Computed values

Cu2ZnI4 (space group P-42m)
functional: OFR2
V/N: 29.7 A^3/atom

HgZn3SeTe3 (space group P3m1)
functional: GGA-PBEsol
V/N: 28.0 A^3/atom